Calculated properties

At the r²SCAN level, hexagonal Ti3RhPtIn3 (P-6) shows a field gradient Vzz (Pt) of 10.8 ×10²¹ V/m² and a field gradient's asymmetry (Pt) of 0.25.

According to r²SCAN, orthorhombic ErIrGe (Pnma) has a field gradient Vzz (Ir) of 13.9 ×10²¹ V/m², a field gradient's asymmetry (Ir) of 0.96, a quadrupole coupling size (Ir) of 275 MHz and a highest NQR line (Ir) of 157 MHz.

According to r²SCAN, rhombohedral Y2Ru3Ir (R-3m) has a field gradient Vzz (Ir) of -16.9 ×10²¹ V/m², a field gradient's asymmetry (Ir) of 0.00, a quadrupole coupling size (Ir) of 334 MHz and a highest NQR line (Ir) of 167 MHz.

At the r²SCAN level, Ho2HgO4 (C2/m) shows a field gradient Vzz (Hg) of -63.9 ×10²¹ V/m², a field gradient's asymmetry (Hg) of 0.17, a quadrupole coupling size (Hg) of 598 MHz and a highest NQR line (Hg) of 300 MHz.